{"compound": "bare Ru(10-10)", "system": "HfCl4 adsorbed on a full inhibitor layer of (dimethylamino)trimethylsilane (bound by SiMe3(NMe2) → SiC5H14N* + ½ H2; 2.2 per nm²), 0.92 nm² cell, gas at 10 Pa", "method": "transition-state theory on rev-vdW-DF2//r2SCAN+rVV10", "remark": "not checked against measurements; it binds more strongly between the inhibitors; its electronic state is in doubt; r2SCAN+rVV10's magnetism here may be an artefact; with estimated vibrations", "log10 θ_mol,eq (fractional, non-reactive) at 250 °C": -7.5}
{"compound": "amorphous HfO2 film surface with an areal OH density of 6.7/nm²", "system": "reaction C2H5S* + H2O → EtSH + OH* at a full inhibitor layer of ethanethiol (bound by EtSH + OH* → C2H5S* + H2O; 3.3 per nm²), surface cell area 1.19 nm², p = 10 Pa", "method": "transition-state theory on optB88-vdW//r2SCAN+rVV10", "remark": "r2SCAN+rVV10 missed its lab check on layers' densities and losses; one patch of a glass that a learned potential made; the reference surface relaxed to a lower form; the saddle may be that of another motion", "log10 of the net rate per site in s⁻¹ at 150 °C, ignoring competing reactions": -0.4, "log10 of the net rate per site in s⁻¹ at 250 °C, ignoring competing reactions": -0.3, "log10 of the net rate per site in s⁻¹ at 350 °C, ignoring competing reactions": -0.2, "log10 of the net rate per site in s⁻¹ at 450 °C, ignoring competing reactions": -0.2}
{"compound": "amorphous SiO2 film surface with an areal OH density of 4.1/nm²", "system": "reaction C10H23OSi* + H* → C10H24OSi at a full inhibitor layer of (dimethylamino)dimethyl(octyl)silane (bound by SiMe2(nOct)(NMe2) + H* → SiC10H23* + C2H7N; 2.8 per nm²), supercell area of 1.45 nm²", "method": "transition-state theory on ωB97M-V//r2SCAN+rVV10", "remark": "r2SCAN+rVV10 missed its lab check on layers' densities and losses; a higher saddle may lie on the way; an unconfirmed saddle; one patch of a glass that a learned potential made; the loss may only thin the layer; the slab has a lower form; with estimated vibrations", "log10 of the net rate per site in s⁻¹ at 150 °C, ignoring competing reactions": -15.1, "log10 of the net rate per site in s⁻¹ at 250 °C, ignoring competing reactions": -8.3, "log10 of the net rate per site in s⁻¹ at 350 °C, ignoring competing reactions": -3.7, "log10 of the net rate per site in s⁻¹ at 450 °C, ignoring competing reactions": -0.4}
{"compound": "bare TiN(100) surface", "system": "reaction C4H12NSi* → CH3* + C3H9NSi* at a full inhibitor layer of bis(dimethylamino)dimethylsilane (bound by SiMe2(NMe2)2 → SiC4H12N* + C2H6N*; 1.1 per nm²), supercell area of 1.78 nm²", "method": "transition-state theory on r2SCAN+rVV10", "remark": "this method missed its lab check on layers' densities and losses; with estimated vibrations", "Arrhenius Ea,fwd at 250 °C [eV]": 1.69, "forward log10 A (A in s⁻¹, 250 °C)": 13.0, "log10 of the forward rate constant in s⁻¹ at 250 °C": -3.3, "base-10 logarithm of the per-site forward rate in s⁻¹ at 250 °C, assuming no reverse reaction": -3.3}
{"compound": "bare Cu(111) slab", "system": "reaction Ru(EtCp)2 → C14H17Ru* + H* (by C-H scission; Ru(EtCp)2 = bis(ethylcyclopentadienyl)ruthenium) at a full inhibitor layer of butyl(dimethylamino)dimethylsilane (bound by SiMe2(nBu)(NMe2) → SiC8H20N* + ½ H2; 1.3 per nm²), less one molecule per cell,, surface cell area 1.48 nm², p = 10 Pa", "method": "transition-state theory on r2SCAN+rVV10", "remark": "not checked against measurements; an unconfirmed saddle; assumes that the H is carried off; the inhibitors move aside, over an unknown barrier; with estimated vibrations", "log10 of the net rate per site in s⁻¹ at 150 °C, ignoring competing reactions": -4.4, "log10 of the net rate per site in s⁻¹ at 250 °C, ignoring competing reactions": -3.7, "log10 of the net rate per site in s⁻¹ at 350 °C, ignoring competing reactions": -3.1}
{"compound": "amorphous MoO3 with 4.1 OH per nm² (a model of molybdenum's native oxide)", "system": "reaction Ru(EtCp)2 → C14H17Ru* + H* (by C-H scission; Ru(EtCp)2 = bis(ethylcyclopentadienyl)ruthenium) at a full inhibitor layer of acetic acid (bound by AcOH + OH* → C2H3O2* + H2O; 4.1 per nm²), 1.46 nm² cell, gas at 10 Pa", "method": "transition-state theory on optB88-vdW//r2SCAN+rVV10", "remark": "not checked against measurements; a structure isn't fully relaxed; its electronic state is in doubt; one patch of a glass that a learned potential made; other bonds change too; the reference layer relaxed to a lower form; with estimated vibrations", "activation energy for reaction out of the adsorbed state from the Arrhenius equation at 250 °C [eV]": 0.73, "log10 of the rate constant from the adsorbed state in s⁻¹ at 250 °C": 5.3, "base-10 logarithm of the per-site forward rate in s⁻¹ at 250 °C, assuming no reverse reaction": -0.7}
{"compound": "bare W(110) slab", "system": "full inhibitor layer of pinacolborane (bound by HBpin → BC6H12O2* + ½ H2), surface cell area 1.48 nm², 2.7 molecules nm⁻²", "method": "optB88-vdW//r2SCAN+rVV10", "remark": "r2SCAN+rVV10 missed its lab check on layers' densities and losses", "mean ΔE_rxn per molecule [eV]": -1.28}
{"compound": "bare Mo(110) slab", "system": "reaction MoCl5 → MoCl5* (between the inhibitors) at a full inhibitor layer of hexanethiol (bound by HexSH → C6H13S* + ½ H2; 5.9 per nm²), less one molecule per cell,, surface cell area 1.54 nm², p = 10 Pa", "method": "transition-state theory on r2SCAN+rVV10", "remark": "not checked against measurements; from a constrained structure, not a true saddle; the adsorbed precursor is ionized, so this holds only at about one per cell; the inhibitors move aside, over an unknown barrier; the reference layer relaxed to a lower form; the top may be a constrained point on the way into the layer; with estimated vibrations", "log10 of the net rate per site in s⁻¹ at 250 °C, ignoring competing reactions": 4.1, "log10 of the net rate per site in s⁻¹ at 400 °C, ignoring competing reactions": 4.1, "log10 of the net rate per site in s⁻¹ at 550 °C, ignoring competing reactions": 4.0}
{"compound": "amorphous Si3N4 with 4.3 F and 4.3 NH per nm²", "system": "reaction Ru(dmbd)(CO)3 → Ru(dmbd)(CO)2* + CO (Ru(dmbd)(CO)3 = tricarbonyl(2,3-dimethylbutadiene)ruthenium), 1.16 nm² cell, gas at 10 Pa", "method": "transition-state theory on ωB97M-V//r2SCAN+rVV10", "remark": "r2SCAN+rVV10 missed its lab check on sticking probabilities; a higher saddle may lie on the way; an unconfirmed saddle; an upper limit; its edge-sharing tetrahedra may be unusually reactive; one patch of a glass that a learned potential made; the slab has a lower form", "log10 of the net rate per site in s⁻¹ at 150 °C, ignoring competing reactions": -9.5, "log10 of the net rate per site in s⁻¹ at 250 °C, ignoring competing reactions": -7.8, "log10 of the net rate per site in s⁻¹ at 350 °C, ignoring competing reactions": -6.6, "log10 of the net rate per site in s⁻¹ at 450 °C, ignoring competing reactions": -5.8}
{"compound": "Si(100)-(2×1), with one OH and one H on each dimer, and every OH on the same side of the row", "system": "tricarbonyl(trimethylenemethane)ruthenium adsorbed on a full inhibitor layer of (dimethylamino)trimethylsilane (bound by SiMe3(NMe2) + H* → SiC3H9* + C2H7N; 3.4 per nm²), less one molecule per cell,, 1.18 nm² cell, gas at 10 Pa", "method": "transition-state theory on optB88-vdW//r2SCAN+rVV10", "remark": "not checked against measurements; with estimated vibrations", "log10 θ_mol,eq (fractional, non-reactive) at 250 °C": -5.1}
{"compound": "amorphous Al2O3 with 7.2 OH per nm²", "system": "H2 adsorbed on a full inhibitor layer of (dimethylamino)dimethyl(octyl)silane (bound by SiMe2(nOct)(NMe2) + H* → SiC10H23* + C2H7N; 2.7 per nm²), 1.11 nm² cell, gas at 10 Pa", "method": "transition-state theory on optB88-vdW//r2SCAN+rVV10", "remark": "r2SCAN+rVV10 missed its lab check on layers' densities and losses; includes a surface proton's move; one patch of a glass that a learned potential made; the slab has a lower form", "log10 θ_mol,eq (fractional, non-reactive) at 250 °C": -8.2}
{"compound": "hydroxyl-covered hexagonal La2O3(0001) (OH coverage 10.0 nm⁻²)", "system": "reaction [C4H9S]* + HfCl4 → Cl* + [C4H9S]HfCl3 at a full inhibitor layer of butanethiol (bound by BuSH + OH* → C4H9S* + H2O; 5.8 per nm²), less one molecule per cell,, surface cell area 1.20 nm², p = 10 Pa", "method": "transition-state theory on r2SCAN+rVV10", "remark": "not checked against measurements; from a constrained structure, not a true saddle; other bonds change too; the slab has a lower form; the surface has many forms, and lower ones may exist; the true top may be higher; with estimated vibrations", "log10 of the net rate per site in s⁻¹ at 150 °C, ignoring competing reactions": -6.4, "log10 of the net rate per site in s⁻¹ at 250 °C, ignoring competing reactions": -5.7, "log10 of the net rate per site in s⁻¹ at 350 °C, ignoring competing reactions": -5.2}